Calculated properties

Task: estimate the rVV10 result for NbW (Pm-3m).
Answer: density of electronic states g(E) within roughly 0.2 eV on either side of the Fermi level 0.668 states/eV per atom and Fermi-surface average of v$_F$ 7.290 10⁵ m/s